Simulation summary

monoclinic MgTe9 (C2) was studied in r2SCAN+rVV10, where its modulus of rigidity equals 15 GPa and its elastic modulus equals 38 GPa.
rhombohedral In6TeO12 (R-3) (temperature: 300, mass of: In, mass: 45.0) was studied in Boltzmann equation in r2SCAN, with In's mass set to 45, where its r2SCAN Boltzmann-transport lattice thermal conductivity κ_lat at 300 K, averaged over x, y and z, with the mass of one element artificially changed equals 6.30 W/m-K, its largest principal value of the r2SCAN BTE lattice thermal conductivity tensor at 300 K with the mass of one element artificially altered equals 7.47 W/m-K, its lowest directional κL at 300 K (r2SCAN, phonon BTE, mass of one element altered) equals 5.72 W/m-K, its κL,max/κL,min at 300 K (r²SCAN, BTE, mass of one element modified) equals 1.31, its orientationally averaged lattice thermal conductivity κl at 300 K with monoisotopic elements and mass substitution on one species (Peierls–Boltzmann equation, r2SCAN) equals 6.31 W/m-K and its mean relative phonon linewidth at 300 K (BTE, r2SCAN, one element's mass changed) equals 2.30 %.
Within r2SCAN+rVV10, orthorhombic BaRbAsSe4 (Pnma) is found to have a net magnetic moment μ of 0.0 μB per atom.
orthorhombic BeP2 (C222_1) was studied in r2SCAN, where its average volume per atom equals 17 Å³ per atom.
rhombohedral PdMgO3 (R-3) (gap: HSE06) was studied in Meep, on r2SCAN with the gap of HSE06, where its reticle-induced offset in best focus between two pitches equals 9.4 nm and its contrast for dense lines and spaces on the mask equals 92.7 %.
trigonal LaOSe (P-3m1) was studied in r2SCAN+rVV10, where its average volume per atom equals 23 Å³ per atom.
The (111) surface of LiSrO (P4/nmm) was studied in r2SCAN, where its electron work function equals 1.9 eV.
rhombohedral Bi2SnLiSb (R-3m) was studied in r2SCAN+rVV10, where its heat of formation equals -0.2 eV/atom.
Within HSE06, Li2Sr4Ca7Si4S14 (P-3m1) is found to have a calculated band gap of 1.4 eV.
Within r2SCAN, rhombohedral ScAlB2O6 (R-3) (temperature: 300, grain: 20) is found to have a κph ∥ c (300 K, BTE, r2SCAN) of 19.28 W/m-K.
Within optB86b-vdW, trigonal Pt2Tc (P-3m1) is found to have an average volume per atom of 15 Å³ per atom.
monoclinic TeSeO4 (P2_1) was studied in HSE06, on the structure from r2SCAN+rVV10, where its HSE06 electronic dielectric constant equals 4.53.